orthorhombic AlBMn3Y [Amm2, No. 38] by r2SCAN → ΔE_f -0.31 eV atom⁻¹
tetragonal BiCu5Y2 [P4/mmm, No. 123] by r2SCAN → ΔE_f -0.14 eV atom⁻¹
monoclinic Mo3O12Re [Pc, No. 7] by r²SCAN+U → magnetic moment 0.00 Bohr magnetons per atom
monoclinic Fe3N2S [Cc, No. 9] by r2SCAN → volume per atom 13.1 A^3/atom
Ac4NiMn3O12 [P4/mnc] by r²SCAN+U → largest site-resolved magnetic moment 3.25 μB, magnetization 0.61 T, absolute spin polarisation at the Fermi level 100 %, FM stabilisation energy against the most favourable competing order 72 meV per magnetic atom
tetragonal FeIn2Si [P4_2/mnm, No. 136] by r2SCAN (remark: the magnetic order is undecided) → largest site-resolved magnetic moment 2.36 μB, magnetization 0.34 T, absolute spin polarisation at the Fermi level 8 %, FM stabilisation energy against the most favourable competing order 0.0 meV per magnetic atom
monoclinic MoO7Si2(100) surface [C2, No. 5] by r2SCAN → surface energy γ 1.12 J/m^2
orthorhombic F8NbNi [Cmmm, No. 65] by r²SCAN+U+rVV10 → energy of exfoliation 27.5 meV/Å^2
orthorhombic Fe2Mo2O9 [Cmc2_1, No. 36] by r²SCAN+U → volume per atom 14.5 A^3/atom
trigonal HfRe6Zn2Zr3 [P3m1, No. 156] by r2SCAN (remark: the magnetic order is undecided) → magnetic moment 0.02 Bohr magnetons per atom
LaF3 [P63/m] by r2SCAN → ΔE_f -4.46 eV atom⁻¹ [measured: LaF3 (P-3c1): formation enthalpy = -1700 kJ/mol]
tetragonal BiMg3 [I4/mmm, No. 139], spin-paired calculation by r²SCAN+rVV10 → ΔE_f -0.09 eV atom⁻¹